(110) As2Cd surface (space group #98); r²SCAN; surface energy 0.6 J/m²
NTi2Zn MAX phase; r²SCAN; volume 13 Å³ per atom
C2LaNaO6 (space group #26); r2SCAN+rVV10; formation energy -2.4 eV per atom
YSb3S6 (space group P21/m); diffusion Monte Carlo on cohesion (with LDA's fixed nodes); cohesive energy by diffusion Monte Carlo 3.802 eV per atom
Mg2RaSb2 (space group #164); AFQMC on cohesion (with the RPA's size correction); cohesive energy by AFQMC 2.97 eV per atom; share of the cohesive energy that comes from correlation 45 %
Ag2MgSnTe4 (space group #121); r2SCAN+rVV10; density 5.46 g/cm³; energy above competing phases 42 meV/atom; cohesive energy 3.04 eV/atom
(103) Ge2Pd2Sr surface (space group #139); r²SCAN; surface energy 0.8 J/m²
BaCa2Br6 (space group P-31m); r²SCAN; density 3.48 g/cm³; energy above competing phases 24 meV/atom; cohesive energy 3.94 eV/atom
thortveitite-type Ge2In2O7; r2SCANh; net magnetic moment 0.0 μB per atom
CaTiF5 (space group C2/c); r2SCAN+U+rVV10; density 2.93 g/cm³; energy above competing phases 11 meV/atom
CuGeTi (space group #62); r²SCAN; volume 14 Å³ per atom
Be4RuTa (space group #216); r²SCAN; density 8.59 g/cm³; energy above competing phases -59 meV/atom; cohesive energy 5.36 eV/atom; states at Fermi level 0.27 per eV per atom
Cu(C4H4N2)(NO3)2·2H2O (space group C2/c); HSE06; calculated band gap 4.1 eV
MgScCrS4 (space group Imma); HSE06; calculated least direct gap 2.68 eV
(11-23) Ge3Rh2 surface (space group #167); r²SCAN; surface energy 0.8 J/m²
(101) O2Sr surface (space group #71); r²SCAN (remark: perhaps lowered by a distortion); surface energy 0.5 J/m²
(001) stannite-type Cu2GeMnTe4 surface; r²SCAN; ionization potential 5.1 eV
SeSi (space group #36); HSE06; calculated least direct gap 1.13 eV; calculated band gap with spin-orbit coupling 1.01 eV
CuMg4 (space group #125); r²SCAN; calculated band gap 0.0 eV
C3Hf2Ti (space group #164); r²SCAN; volume 12 Å³ per atom
Al2Ba2CsF11 (space group #139); r²SCAN; net magnetic moment 0.0 μB per atom
CoNi2Ta (space group #38); r²SCAN; largest atomic moment 0.67 μB; magnetisation 0.00 T; size of the spin polarisation at Fermi level 0.00 %; lead of parallel spins over the best other order -7 meV per magnetic atom
B4NbV (space group #191); r²SCAN; shear modulus 234 GPa; Young's modulus 555 GPa
OSr3Te2 (space group #15); HSE06; calculated band gap 3.3 eV